formula; space group; system; theory; remark; result
Pt6Ni5Zn; Immm; -; PBEsol; -; "near-Fermi-level density of states (DOS, window half-width ≈ 0.4 eV) 1.341 states/eV per atom; spin polarization near EF -31.68 %; polycrystalline shear modulus in the Voigt-Reuss-Hill approximation 93.90 GPa; isotropic Young's modulus in the Voigt–Reuss–Hill (VRH) scheme 249.3 GPa; maximum local spin moment 0.732 Bohr magnetons; isotropic Poisson ratio (VRH) 0.328"
ScTaCo2Bi2; Pmn21; -; HSE06; doubtful: it includes the strain energy of another functional's geometry; formation energy -0.20 eV atom⁻¹
AuCaSrP; Cm, monoclinic; -; LDA (VWN); doubtful: it includes the strain energy of another functional's geometry; enthalpy of mixing ΔH_mix from the R3m end members Sr2AuP and Ca2AuP 13.23 meV/atom
Mn4CoPd2Ni; I4/mmm; -; PBEsol; -; calculated band-gap energy 0.00 eV
α-PbO2-type manganous fluoride; -; -; HSE06; -; "a 4.947 angstrom; cell parameter along the b axis 5.869 angstrom; cell length c 5.390 angstrom"
InTi2; I4/mmm, tetragonal; -; HISS; -; calculated band-gap energy 0.00 eV
La3GeN; C2/m; neutral H interstitial, 30-atom cell, from the pure elements; PET-MAD-S 1.6 (machine-learned potential); -; defect formation energy 0.00 eV
Li4MoO5; P-1; Br substituting for O (site 2 of 5), 1 in 20; r2SCAN; -; "a 5.087 angstrom; cell parameter along the b axis 5.204 angstrom; cell length c 8.197 angstrom; mean dopant-site bond length (CN = 6) 2.496 angstrom; volumetric strain based on volume per atom 10.11 %"
Ga4Mn2Y; I4/mmm, tetragonal; (101) slab, film 12.1 angstroms in thickness; r2SCAN; -; "average nearest-neighbour interatomic distance 2.624 angstrom; film thickness t from the outermost nuclear positions 10.90 angstrom; smallest interatomic separation 2.456 angstrom"
BH3S; Pmc21, orthorhombic; Se incorporated on the S sublattice (Se_S), 1-in-12 replacement; CAM-B3LYP; -; "calculated largest energy gap near the Fermi level 9.111 eV; calculated electronic gap between occupied and empty levels 9.111 eV"
ZnNiPtHf; F-43m, cubic; Ti incorporated on the Hf sublattice (Ti_Hf), Ti doping level: 25%; AM05+SOC; -; near-Fermi-level density of states (DOS, window half-width ≈ 0.4 eV) 0.623 states/eV per atom
hafnium molybdate; P-3m1, trigonal; isolated sheet, 1L; LDA; -; electron affinity χ 5.68 eV
ZnRhSc2; Fm-3m, cubic; -; optB86b-vdW; -; "near-Fermi-level density of states (DOS, window half-width ≈ 0.2 eV) 0.625 states/eV per atom; mean carrier speed at the Fermi energy 5.284 10⁵ m/s"
Ag4NaCl5; I4/mmm, tetragonal; (100) slab, film 5.8 angstroms in thickness; mTASK; doubtful: the cells may differ in a second way, such as a distortion that only some of them made, so their differences needn't come from the stated change; calculated min. direct gap 2.900 eV
ScSrAs; P4/nmm, tetragonal; (100) slab, film 19.1 angstroms in thickness; r2SCAN; -; surface energy per unit area 0.84 J m⁻²
Sc3As2S; P-3m1, trigonal; (10-10) slab, film 16.3 angstroms in thickness; PBEsol; -; surface energy per unit area 1.96 J m⁻²
AgGaOS; P21/c; (110) surface, 9.2 Å film; r2SCAN; -; "average nearest-neighbour interatomic distance 2.077 angstrom; film thickness t from the outermost nuclear positions 8.415 angstrom; smallest interatomic separation 1.760 angstrom"
AuScY2; Imm2, orthorhombic; (010) slab, film 7.6 angstroms in thickness; MS-B86bl; -; near-Fermi-level density of states (DOS, window half-width ≈ 0.2 eV) 1.690 states/eV per atom
Zn3Cd2SSe4; R3m, rhombohedral; In incorporated on the Cd sublattice (In_Cd) (next to 3 S and 1 Se), 1-in-8 replacement; HSE06; -; "calculated largest energy gap near the Fermi level 1.364 eV; calculated electronic gap between occupied and empty levels 0.000 eV"
Co3N; P6322; S substituting for N, 1 in 6; PBEsol; -; substitutional energy 0.66 eV
Cu3Si2; R-3m, rhombohedral; (0001) slab, film 9.8 angstroms in thickness; N12; -; vacuum work function 4.62 eV
NpAsS; P4/nmm, tetragonal; (100) slab, film 7.6 angstroms in thickness; LDA; -; surface energy per unit area 1.47 J m⁻²
RuNi3Si8; Fmmm; Ga substituting for Si, 1 in 16; MACE-MPA-0 (machine-learned potential); -; substitutional energy 0.04 eV
Tl2SeBr6; I4/m, tetragonal; (101) slab, film 17.7 angstroms in thickness; GAM; -; calculated band-gap energy 1.94 eV